Formula  Symmetry  System  Functional  Remark  Result
manganese(IV) carbonate (Mn(CO3)2)  P21/c, #14  calculated at 600 K  r2SCAN+U  -  lattice thermal conductivity κL 4.0 W/(m K); isotopically pure lattice thermal conductivity 4.0 W/(m K); lattice thermal conductivity at a grain size of 100 nm 3.4 W/(m K); lattice thermal diffusivity 1.2 mm²/s; volumetric specific heat at constant volume 3.32 MJ/(m³ K); mode-heat-capacity-weighted average anharmonic linewidth as a percentage of frequency 3.2
CaSiZn  P63/mmc, #194  -  r2SCAN+SOC  The undoped crystal's own electrons and holes change the coefficient by 10 μV/K or more up to 10²⁰ per cm³ at 300 K, up to 10²⁰ at 600 K and up to 10²⁰ at 900 K, and the second set's often at heavier doping and lower temperature too. Those values, of which some even have their sign reversed, hang on the overlap, and on giving electrons and holes the same relaxation time. r2SCAN can close a real gap. HSE06 gives these bands no gap  undoped thermopower S at room temperature with relaxation time inversely proportional to the DOS 76 uV/K; undoped thermopower S at 600 K with relaxation time inversely proportional to the DOS 88 uV/K; undoped thermopower S at 900 K with relaxation time inversely proportional to the DOS 72 uV/K
BaMn(PO4)2  C2/m  -  r2SCAN+U  -  first moment of the normalized barium partial phonon density of states 91 cm⁻¹; first moment of the normalized manganese partial phonon density of states 354 cm⁻¹; first moment of the normalized phosphorus partial phonon density of states 631 cm⁻¹; first moment of the normalized oxygen partial phonon density of states 513 cm⁻¹
Ag2GeS3  Cc, #9  -  HSE06+SOC  -  undoped Seebeck coefficient along the best-conducting direction at 900 K -630 uV/K; Seebeck coefficient S of the undoped material at 900 K along the axis of second-highest conductivity -724 uV/K; intrinsic S at T = 900 K along the principal axis with the smallest σ -771 uV/K
AsCrTe  Pca21, #29  -  r2SCAN  -  rms vibrational amplitude of Cr in the a direction at 298 K 0.075 Å; root mean square displacement (RMSD) of Cr along the crystallographic b axis at 298 K 0.076 Å; 298 K rms displacement ⟨u_c²⟩^(1/2) of chromium atoms 0.075 Å; rms vibrational amplitude of As in the a direction at 298 K 0.079 Å; root mean square displacement (RMSD) of As along the crystallographic b axis at 298 K 0.078 Å; 298 K rms displacement ⟨u_c²⟩^(1/2) of arsenic atoms 0.078 Å
Rb3Sc3ThTe8  R-3m  -  r2SCAN+rVV10  -  maximum phonon frequency 239 cm⁻¹; highest zone-centre LO frequency 239 cm⁻¹; mean phonon frequency 107 cm⁻¹; Debye temperature from the mean phonon frequency 205 K; width of the widest forbidden frequency range between phonon bands 14 cm⁻¹; vibrational energy at 0 K 19.9 meV per atom
LiU3O8  Amm2  at 300 K  r2SCAN+U  -  cubic anharmonic force as a percentage of the harmonic force at classical thermal displacements 14; four-phonon scattering as a percentage of all scattering of heat-carrying phonons 7; wave-like tunneling share of κL in percent 7
MnO6TaZn2  P1, #1  -  r2SCAN+U and HSE06  signs depend on the cell's orientation  piezoelectric constant e11 0.25 C m⁻²; piezoelectric constant e12 -0.15 C m⁻²; piezoelectric constant e13 -0.27 C m⁻²; piezoelectric constant e14 -0.11 C m⁻²; piezoelectric constant e15 0.03 C m⁻²; piezoelectric constant e16 -0.03 C m⁻²